Simulation summary

[hybrid DFT (HSE06)] tetragonal AlIn₄P₄As(100) slab (I-4m2, no. 119), 6.2 Å slab: CBM depth below vacuum = 4.6 eV